First-principles data

BeCs$_{4}$P$_{2}$ (R$\bar{3}$m), neutral Cs vacancy defect (11-fold site), 28-atom cell / LAK / computed widest gap near the Fermi level 1.180 eV / computed gap between filled and empty levels 0.000 eV
HfAu(001) slab (P4/nmm), 18.8 Å film / PBEsol / work function 4.13 eV
SrYAgSe3 (C2/m), neutral Se vacancy (next to 2 Sr and 3 Y), 36-atom cell / HSE06 / computed widest gap near the Fermi level 1.371 eV / computed gap between filled and empty levels 1.371 eV
Ti3Nb2C4 (C2/m), B substituting for C (next to 1 Nb and 5 Ti), 1 in 12 / HSE06 (remark: doubtful: it includes the strain energy of another functional's geometry) / substitution energy 1.00 eV
LaNiO3 (Imma), neutral Li interstitial, 40-atom cell, from the pure elements / r2SCAN / defect formation energy 0.34 eV
SnPb$_{3}$Se$_{3}$Te(110) slab (P4mm), 6.3 Å film / PBEsol / electron affinity 3.37 eV
Al$_{3}$GaP$_{3}$Sb (P3m1) / mBJ / computed widest gap near the Fermi level 0.542 eV / computed gap between filled and empty levels 0.542 eV
Hf6ZnSn2, (10-10) film, about 13 Å thick (on the ordered crystal's own axes), with Pb for the outermost Sn / LDA / work function 4.28 eV
Al$_{2}$Cu$_{4}$AgNi (R3m) / OFR2 / density of states within about 0.4 eV of the Fermi level 0.303 states/eV per atom
Cd$_{3}$Mg$_{2}$Te$_{5}$(100) slab (C2), 15.3 Å film / HSE06 / ionization energy 5.75 eV
AuNi$_{8}$La$_{3}$ (Cm) / r2SCAN / lattice constant a 8.762 Å / lattice constant b 5.059 Å / lattice constant c 8.866 Å
Ni$_{5}$Cr(101) slab (P4/mmm), 9.5 Å film / LDA / work function 5.00 eV
MnPd14Cu (P4/mmm), neutral Pd vacancy (site 2 of 5), 32-atom cell / r2SCAN / mean outward shift of the defect site's first shell of neighbours -0.038 Å / largest shift of a host atom 0.044 Å
In$_{3}$Se$_{4}$, two-dimensional crystal / r2SCAN / work function 5.11 eV
B$_{4}$P$_{2}$AsSb (Cm), Sn substituting for As, 1 in 4 / HSE06 (remark: doubtful: it includes the strain energy of another functional's geometry) / substitution energy 2.30 eV
GaGeSe (R-3m) / HSE06+D3(BJ) / computed widest gap near the Fermi level 1.032 eV / computed gap between filled and empty levels 1.032 eV
CuScOS (R$\bar{3}$m) / PBEsol / hole mass (harmonic mean over directions) 0.739 m_e / shear modulus (Hill average) 58.24 GPa / Young's modulus (Hill average) 153.0 GPa / elastic constant C11 203.5 GPa / elastic constant C12 112.6 GPa
RuGdSi(100) slab (P4/nmm), 8.3 Å film / v2-sregTM / work function 3.68 eV
D022 MoNi3 (I4/mmm), neutral Mo vacancy, 36-atom cell / MS1 / density of states within about 0.4 eV of the Fermi level 0.763 states/eV per atom
Ga$_{4}$Zn$_{3}$PtSr$_{2}$ (P$\bar{4}$m2), neutral Ga vacancy defect (site 3 of 3), 30-atom cell, from the pure elements / HSE06 (remark: doubtful: it includes the strain energy of another functional's geometry) / defect formation energy 1.02 eV
In$_{8}$ZnAg$_{3}$(111) slab (Pm$\bar{3}$m), 7.5 Å film / r2SCAN (remark: doubtful) / density of states within about 0.2 eV of the Fermi level 0.363 states/eV per atom
NiCuIn4, (101) film, about 7 Å thick ({111} on the underlying cubic axes), with Sn for the outermost In / PBEsol / computed band gap 0.00 eV
ZnLiNaO$_{2}$ (C2/m) / r2SCAN / lattice constant a 10.74 Å / lattice constant b 3.246 Å / lattice constant c 6.705 Å
NiRhMo$_{2}$(110) slab (Pmmm), 11.0 Å film / LDA (remark: doubtful: it includes the strain energy of another functional's geometry) / surface energy 2.81 J/m2